Q: What does r²SCAN give for a neutral Si-on-Sn antisite in SnGe14Si (P3m1) (64-atom cell)?
A: The mean radial displacement of the defect's first coordination shell (positive outward) is -0.171 Å and the maximum displacement of a host atom from its unrelaxed position is 0.222 Å.

Task: estimate the GGA-PBEsol result for a neutral Ni vacancy (site 1 of 3) in CoNi2Al3 (P4/mmm) (48-atom cell).
Answer: mean radial displacement of the defect's first coordination shell (positive outward) -0.061 Å and maximum displacement of a host atom from its unrelaxed position 0.067 Å

Task: estimate the GGA-PBEsol result for a neutral Zn-on-Ca antisite in Ca2Zn6Si3 (P31m) (33-atom cell) (remark: doubtful: the cell's symmetry or starting geometry may have kept it from a lower structure).
Answer: mean radial displacement of the defect's first coordination shell (positive outward) -0.032 Å and maximum displacement of a host atom from its unrelaxed position 0.117 Å

Task: estimate the r²SCAN result for a neutral Ge-on-Sn antisite defect (Ge_Sn) in Si₄Ge₃Sn (Pmm2) (32-atom cell).
Answer: mean radial displacement of the defect's first coordination shell (positive outward) -0.134 Å and maximum displacement of a host atom from its unrelaxed position 0.134 Å

Task: estimate the r²SCAN result for a neutral Mg vacancy (V_Mg) in MgMn₂Te₄ (I4₁/amd) (28-atom cell).
Answer: mean radial displacement of the defect's first coordination shell (positive outward) -0.031 Å and maximum displacement of a host atom from its unrelaxed position 0.060 Å

Task: estimate the r²SCAN result for a neutral In-on-Mg antisite defect (In_Mg) (site 5 of 5) in Mg₁₂In₃Ga (P4/mmm) (32-atom cell).
Answer: mean radial displacement of the defect's first coordination shell (positive outward) 0.020 Å and maximum displacement of a host atom from its unrelaxed position 0.078 Å

Task: estimate the r²SCAN result for a neutral Cu-on-Ni antisite in NiCuAl3 (P3m1) (30-atom cell).
Answer: mean radial displacement of the defect's first coordination shell (positive outward) 0.026 Å and maximum displacement of a host atom from its unrelaxed position 0.068 Å

Q: What does r²SCAN give for a neutral Cu vacancy in CuCoNiS4 (Imma) (28-atom cell)?
A: The mean radial displacement of the defect's first coordination shell (positive outward) is 0.019 Å and the maximum displacement of a host atom from its unrelaxed position is 0.033 Å.

Task: estimate the r²SCAN result for a neutral As vacancy (next to 3 Hf and 3 Sr) in SrHf3As4 (P63/mmc) (48-atom cell).
Answer: mean radial displacement of the defect's first coordination shell (positive outward) 0.057 Å and maximum displacement of a host atom from its unrelaxed position 0.124 Å

Q: What does r²SCAN give for a neutral As-on-Al antisite defect (As_Al) (site 5 of 5) in Al₅As₃Sb₂ (R3m) (40-atom cell)?
A: The mean radial displacement of the defect's first coordination shell (positive outward) is 0.117 Å and the maximum displacement of a host atom from its unrelaxed position is 0.130 Å.

Q: What does r2SCAN+rVV10 give for a neutral Te vacancy (V_Te) in CoTeBr (Cm) (36-atom cell) (remark: doubtful)?
A: The mean radial displacement of the defect's first coordination shell (positive outward) is 0.103 Å and the maximum displacement of a host atom from its unrelaxed position is 0.165 Å.

Q: What does r²SCAN give for a neutral Mg vacancy (V_Mg) (10-fold site) in SrMg₅Zn₂ (Immm) (24-atom cell)?
A: The mean radial displacement of the defect's first coordination shell (positive outward) is -0.039 Å and the maximum displacement of a host atom from its unrelaxed position is 0.069 Å.

Task: estimate the GGA-PBEsol result for a neutral Co-on-Gd antisite defect (Co_Gd) in GdCo₂Si₂ (I4/mmm) (40-atom cell).
Answer: mean radial displacement of the defect's first coordination shell (positive outward) -0.026 Å and maximum displacement of a host atom from its unrelaxed position 0.058 Å

Q: What does r²SCAN give for a neutral C vacancy (V_C) (site 4 of 4) in HfTi₅C₃ (C2/m) (36-atom cell)?
A: The mean radial displacement of the defect's first coordination shell (positive outward) is 0.016 Å and the maximum displacement of a host atom from its unrelaxed position is 0.115 Å.

Q: What does HSE give for a neutral La vacancy (V_La) in LaBiO₂Te (I4mm) (25-atom cell) (remark: doubtful: the cell, or its vacuum, may be too small for this result)?
A: The mean radial displacement of the defect's first coordination shell (positive outward) is 0.075 Å and the maximum displacement of a host atom from its unrelaxed position is 0.609 Å.

Q: What does r²SCAN give for a neutral Ti vacancy (V_Ti) in ScTi₂Al₄ (I4/mmm) (28-atom cell)?
A: The mean radial displacement of the defect's first coordination shell (positive outward) is -0.037 Å and the maximum displacement of a host atom from its unrelaxed position is 0.098 Å.

Task: estimate the r²SCAN result for a neutral B-on-N antisite defect (B_N) (next to 1 B) in GaAl₆BN₈ (F4̄3m) (32-atom cell).
Answer: mean radial displacement of the defect's first coordination shell (positive outward) 0.133 Å and maximum displacement of a host atom from its unrelaxed position 0.140 Å

Q: What does HSE give for a neutral Se-on-S antisite defect (Se_S) in ZnIn₂SSe₃ (P1) (35-atom cell)?
A: The mean radial displacement of the defect's first coordination shell (positive outward) is 0.053 Å and the maximum displacement of a host atom from its unrelaxed position is 0.074 Å.

Q: What does r²SCAN give for a neutral Se vacancy (site 1 of 4) in MgCd7Se4Te4 (P3m1) (48-atom cell)?
A: The mean radial displacement of the defect's first coordination shell (positive outward) is -0.418 Å and the maximum displacement of a host atom from its unrelaxed position is 1.037 Å.

Task: estimate the r2SCAN+rVV10 result for a neutral Se vacancy (V_Se) in TaPtSe₂Te₂ (P3̄m1) (24-atom cell).
Answer: mean radial displacement of the defect's first coordination shell (positive outward) 0.043 Å and maximum displacement of a host atom from its unrelaxed position 0.075 Å

Q: What does r²SCAN give for a neutral Mg-on-Y antisite defect (Mg_Y) in Mg₃YZn₃ (P6₃/m) (28-atom cell)?
A: The mean radial displacement of the defect's first coordination shell (positive outward) is -0.150 Å and the maximum displacement of a host atom from its unrelaxed position is 0.256 Å.

Q: What does r²SCAN give for a neutral Cu vacancy (V_Cu) in Pd₄CuIn (C2/m) (36-atom cell)?
A: The mean radial displacement of the defect's first coordination shell (positive outward) is -0.010 Å and the maximum displacement of a host atom from its unrelaxed position is 0.136 Å.

Task: estimate the r²SCAN result for a neutral Pd-on-Al antisite in PdNi3Ga3Al (R3) (32-atom cell).
Answer: mean radial displacement of the defect's first coordination shell (positive outward) 0.032 Å and maximum displacement of a host atom from its unrelaxed position 0.196 Å

Q: What does r²SCAN give for a neutral Pd vacancy (V_Pd) (site 3 of 4) in Zr₃Pd₄Sb₄ (P1) (33-atom cell)?
A: The mean radial displacement of the defect's first coordination shell (positive outward) is -0.043 Å and the maximum displacement of a host atom from its unrelaxed position is 0.192 Å.